First-principles data

At the harmonic transition-state theory on r²SCAN+rVV10//rev-vdW-DF2 level, the decomposition of adsorbed cyclo[C(CC)CHCHC(CO)CHCH] to adsorbed cyclo[C(CC)CHCHCCHCH] and adsorbed CO on Ru(10$\bar{1}$1) (remark: the same calculation in rev-vdW-DF2 missed its lab check on barriers) shows a base-10 logarithm of the forward reaction rate constant in s⁻¹ at 200 °C of 4.3, a base-10 logarithm of the forward reaction rate constant in s⁻¹ at 300 °C of 6.2, a base-10 logarithm of the forward reaction rate constant in s⁻¹ at 400 °C of 7.5 and a log10(k$_{rev}$/s⁻¹) at 300 °C, per site at unit coverages of 4.4.